formula & symmetry & method & remark & energy of formation [eV/atom] \\
\hline
Nb$_2$PdS$_6$ & No. 12 & HSE & doubtful: it includes the strain energy of another functional's geometry & -0.94 \\